compound & space group & functional & CIELAB lightness & a* & yellowness (b*) & CIELAB chroma C* \\
\hline
Ca3Ag2Au2 & No. 65 & r2SCAN & 81 & -2 & 1 & 2 \\
Ba2Al3Si & Pmm2 & r2SCAN & 69 & 3 & -6 & 7 \\
Sr3Pd2Au3 & Cmcm & r2SCAN & 71 & 3 & 2 & 4 \\
LaPt5 & No. 191 & r2SCAN & 84 & -3 & 5 & 6 \\
TiTa3Ga2C2 & No. 156 & r2SCAN & 74 & 3 & -1 & 3 \\
Ba2MgGa2 & No. 12 & r2SCAN & 76 & -2 & -1 & 2 \\
InHf4N3 & No. 194 & r2SCAN & 83 & -3 & 1 & 3 \\
Nb2Ni3Zn & No. 69 & r2SCAN & 81 & -1 & -4 & 4 \\